Simulation summary

| Formula | Symmetry | System | Method | Result |
|---|---|---|---|---|
| Ge3Bi4 | P-43m, no. 215 | pressurized to 2 GPa | PBEsol | average volume per atom 30.3 Å^3/atom |
| LaZnGa2Al4 | P4/mmm | - | MACE-MPA-0 (machine-learned potential) | bulk elastic modulus 69 GPa |